Computed values

DFT (PBEsol) predicts that Ba2ZnTe2F2 (P-4m2) (+1.12% shear strain between [001] and [100]) has a static dielectric constant of 12.9. r²SCAN+D3(BJ)-ATM predicts that rhombohedral KNbO3 has a static dielectric constant of 37.5. In experiments on KNbO3 (Amm2), the static permittivity is 700 (293 K, approximate value). DFT (PBEsol) gives Pb3ZnSTe2Se (Pm) (under uniaxial strain of +2.4% in the [001] direction, other dimensions fixed) (remark: doubtful) a static dielectric constant of 37.0. DFT (r2SCAN) gives Sr3Sc2O6 (I4/mmm) (-2.4% biaxial strain in the (001) plane) a static dielectric constant of 19.0. DFT (PBEsol) predicts that KHS (P21/m) has a static dielectric constant of 6.7. DFT (PBEsol) predicts that FrKI2 (R-3m) (+1.5% (0001) biaxial strain) has a static dielectric constant of 5.9. DFT (PBEsol) predicts that ordered In0.5Ga0.25Al0.25P (Cm) (-3.6% (100) biaxial strain) (remark: doubtful) has a static dielectric constant of 12.4. DFT (PBEsol) predicts that CsBe4P3 (P4/mmm) (+2% uniaxial deformation along [100]) (remark: doubtful) has a static dielectric constant of 16.4. DFT (PBEsol) gives KNa2PO4 (I-42m) a static dielectric constant of 7.0. DFT (r2SCAN) gives Be2SeTe (I-42d) (+2.25% biaxial strain in the (100) plane, other dimensions held) a static dielectric constant of 8.3. DFT (r2SCAN) predicts that Ca4AsSeSCl (I-4m2) (-1% uniaxial deformation along [100]) has a static dielectric constant of 11.9. r²SCAN+D4 predicts that ordered Mg0.5Zn0.5Te (P-4m2) (-1.5% (001) biaxial strain) has a static dielectric constant of 8.7. DFT (PBEsol) gives ScGa2Cu3O6 (C2/m) (remark: doubtful: it relaxed to a cell whose proportions differ from the given one's by over 8%) a static dielectric constant of 12.4. DFT (r2SCAN) predicts that rhombohedral BiAlO3 (R3c) has a static dielectric constant of 47.3. In the lab, it shows a static permittivity of 94.2 (rhombohedral, ceramic, 298 K). DFT (r2SCAN) predicts that LiK2BiBr6 (R3) has a static dielectric constant of 18.0. r²SCAN+D3(BJ)-ATM gives chalcopyrite LiInSe2 a static dielectric constant of 8.2. In experiments on LiInSe2 (orthorhombic, Pna21), the static permittivity is 8.5.